Simulation summary

## ordered MgSn0.5Ge0.5O2 (space group Cm), -3% strain along [100], no Poisson relaxation
LDA results
computed E_g: 1.67 eV

## ordered W0.5Mo0.5S0.5Se1.5 (space group P3m1), biaxial ε_∥ = -1%, (0001) plane
PBE+D3(BJ) results
computed E_g: 0.76 eV